First-principles data

formula & case & functional & remark & result \\
\hline
Ru–acac bond cleavage on Ru(10$\bar{1}$5) (Ru(acac)(CO)* → Ru(CO)* + acac*) & acac: acetylacetonate & harmonic transition-state theory on RPBE//rev-vdW-DF2 & the barrier may be too low, as DFT didn't follow the whole path & log10 of the forward rate constant in s⁻¹ at 200 °C 8.1; log10 of the forward rate constant in s⁻¹ at 300 °C 8.9; log10 of the forward rate constant in s⁻¹ at 400 °C 9.4; log10(k$_{rev}$/s⁻¹) at 300 °C, per site at unit coverages 6.1 \\
elementary step *Zn(C$_{2}$H$_{5}$)$_{2}$ + *MoF$_{5}$ → *Zn(C$_{2}$H$_{5}$)$_{2}$F + *MoF$_{4}$ on the Mo(110) surface & - & harmonic transition-state theory on rev-vdW-DF2 & this method missed its lab check on barriers; no saddle, as the path falls straight to the products & log10 k$_{fwd}$ (s⁻¹ per site, unit coverages) at 200 °C 12.7; log10 k$_{fwd}$ (s⁻¹ per site, unit coverages) at 300 °C 12.6; log10 k$_{fwd}$ (s⁻¹ per site, unit coverages) at 400 °C 12.5 \\
the reaction Si2H6* + Cl* → SiH3SiH2* + HCl* on Si-terminated PtSi(011) (axes b < a < c) & - & harmonic transition-state theory on rev-vdW-DF2 & this method missed its lab check on barriers; only an estimate, as no saddle converged & log10 k$_{fwd}$ (s⁻¹ per site, unit coverages) at 200 °C 5.2; log10 k$_{fwd}$ (s⁻¹ per site, unit coverages) at 300 °C 6.4; log10 k$_{fwd}$ (s⁻¹ per site, unit coverages) at 400 °C 7.2; log10(k$_{rev}$/s⁻¹) at 300 °C, per site at unit coverages 10.9 \\
H-transfer step from adsorbed CH$_{3}$C to the Rh(111) surface, CH$_{3}$C* → CH$_{2}$C* + H* & - & harmonic transition-state theory on optB88-vdW//rev-vdW-DF2 & the same calculation in rev-vdW-DF2 missed its lab check on barriers & log10 of the forward rate constant in s⁻¹ at 200 °C 3.5; log10 of the forward rate constant in s⁻¹ at 300 °C 5.1; log10 of the forward rate constant in s⁻¹ at 400 °C 6.2; log10(k$_{rev}$/s⁻¹) at 300 °C, per site at unit coverages 7.3 \\
loss of one F atom from adsorbed MoF$_{5}$ to the surface, forming MoF$_{4}$* and F*, on Si-terminated Mo$_{5}$Si$_{3}$(110) & - & harmonic transition-state theory on rev-vdW-DF2 & this method missed its lab check on barriers; it probably has a faster way to split & log10 of the forward rate constant in s⁻¹ at 200 °C 12.3; log10 of the forward rate constant in s⁻¹ at 300 °C 12.4; log10 of the forward rate constant in s⁻¹ at 400 °C 12.4; log10(k$_{rev}$/s⁻¹) at 300 °C, per site at unit coverages 10.2; log10 of the reactive sticking probability at 300 °C 0.0 \\
reaction Ru(Me-amd)(CO)2* → Ru(CO)2* + Me-amd* on Ru/Si-terminated CsCl-type RuSi(110) & Me-amd: N,N'-dimethylacetamidinate & harmonic transition-state theory on rev-vdW-DF2 & this method missed its lab check on barriers; the saddle has no imaginary mode on a rigid slab; the surface itself rearranges & log10 of the forward rate constant in s⁻¹ at 200 °C 6.9; log10 of the forward rate constant in s⁻¹ at 300 °C 8.1; log10 of the forward rate constant in s⁻¹ at 400 °C 8.9; log10(k$_{rev}$/s⁻¹) at 300 °C, per site at unit coverages 8.4 \\
H-transfer step from adsorbed CHCHCHCHCO to the Co(0001) surface, CHCHCHCHCO* → CCHCHCHCO* + H* & - & harmonic transition-state theory on optB88-vdW//rev-vdW-DF2 & the same calculation in rev-vdW-DF2 missed its lab check on barriers & log10 of the forward rate constant in s⁻¹ at 200 °C 9.8; log10 of the forward rate constant in s⁻¹ at 300 °C 10.5; log10 of the forward rate constant in s⁻¹ at 400 °C 10.9; log10(k$_{rev}$/s⁻¹) at 300 °C, per site at unit coverages 8.8 \\
Al(C2H5)Cl2(ads) → AlCl2(ads) + C2H5(ads) on mixed-terminated (Al/Rh) RhAl(110) & - & harmonic transition-state theory on rev-vdW-DF2 & this method missed its lab check on barriers & log10 of the forward rate constant in s⁻¹ at 200 °C 8.3; log10 of the forward rate constant in s⁻¹ at 300 °C 8.9; log10 of the forward rate constant in s⁻¹ at 400 °C 9.3; log10(k$_{rev}$/s⁻¹) at 300 °C, per site at unit coverages 9.7; log10 of the reactive sticking probability at 300 °C 0.0 \\